First-principles data

an intermediate of the gas-phase ligand exchange Nb(CH3O)5 + SiH2Cl2 → Nb(CH3O)4Cl + SiH2ClOCH3, singlet, with both the old and the new bonds
functional: ωB97X-D3(BJ)
Nb-O distance (bond that the reaction breaks): 2.13 Å
Nb-O Mayer bond order (bond that the reaction breaks): 0.40
Si-Cl distance (bond that the reaction breaks): 2.17 Å
Si-Cl Mayer bond order (bond that the reaction breaks): 0.83
Nb-Cl distance (bond that the reaction forms): 2.68 Å
Nb-Cl Mayer bond order (bond that the reaction forms): 0.46